crystal	symmetry	case	theory	remark	result	measured
Sn8Se7S	Cm	-	HSE	doubtful: it includes the strain energy of another functional's geometry	mixing enthalpy with respect to Pnma SnS and Pnma SnSe 0.892 meV per atom	-
Sn2NBr	No. 31	2D sheet, 2 layers	SCAN	-	electron affinity χ 5.0 eV	-
Na3Ag2F5	No. 71	O_F center (site 1 of 3), 20% O	GGA-PBE	doubtful	computed largest eigenvalue gap in the neighborhood of the Fermi level 0.731 eV	-
In6As2Sb3P	No. 8	-	PET-OMat-S (machine-learned potential)	-	highest Γ-point phonon frequency of the simulation cell 253.7 cm-1	-
Pt3ZnNi2	C2/m	-	GGA-PBE	-	mean density of states in a window of roughly ±0.4 eV centred on EF 1.148 states/eV per atom; spin polarization near EF -37.09 %; largest single-site spin moment (m_max) 0.624 μ_B; mixing enthalpy with respect to P4/mmm PtZn and P4/mmm PtNi 14.48 meV per atom	-
wolframite-type scandium orthotantalate	-	-	GGA-PBEsol	-	computed band gap Eg 4.0 eV	-
NiAs-type manganese(II) selenide	-	Au_Mn center, 1 in 18	LDA	doubtful: the moment doesn't fit the electron count, so bands are partly filled on this k-mesh	cell spin magnetic moment 4.113 μ_B; largest single-site spin moment (m_max) 4.200 μ_B	-
aluminium nitride (AlN)	-	-	GW (G₀W₀@PBE)	-	computed band gap Eg 5.9 eV	band gap 6.2 eV (wurtzite, 300 K, direct)
Mg4PbP2As2	No. 123	neutral Pb_As center (8-fold site), 36-atom cell, from the pure elements	r²SCAN	-	formation enthalpy 2.4 eV	-
CaGa2GeTe (11-20) surface	No. 186	6.4 Å film	GGA-PBE	-	mean density of states in a window of roughly ±0.2 eV centred on EF 0.385 states/eV per atom	-
Na2SrCdSb2	No. 26	neutral V_Cd center, 24-atom cell, from the pure elements	SevenNet-l3i5 (machine-learned potential)	-	formation enthalpy 1.0 eV	-
V3As2Se3	No. 189	Te_As center, 1 in 6	r²SCAN	not the ground state	mean density of states in a window of roughly ±0.4 eV centred on EF 0.480 states/eV per atom; spin polarization near EF 62.22 %; cell spin magnetic moment 12.62 μ_B; largest single-site spin moment (m_max) 1.460 μ_B	-
Hg2In3GaSe8	C2	-	GGA-PBE	doubtful: it includes the strain energy of another functional's geometry	mixing enthalpy with respect to I-4 HgIn2Se4 and I-4 HgGa2Se4 2.966 meV per atom	-
BiPO4	Cmcm	(001) surface, 10.8 Å film	MS2	-	valence band maximum below the vacuum level 7.4 eV	-
ordered WSe1.5Te0.5	No. 26	-	PBE+D3(BJ)	-	lattice parameter a 3.335 angstrom; cell length b 5.764 angstrom; length of lattice vector c 13.13 angstrom; mass density 9.631 g/cm³; average distance from each atom to its closest neighbor 2.567 angstrom; average spacing between neighboring layers 6.567 angstrom	-
In2GaP3 (010) surface	No. 44	6.1 Å film	WC	-	electron affinity χ 4.5 eV	-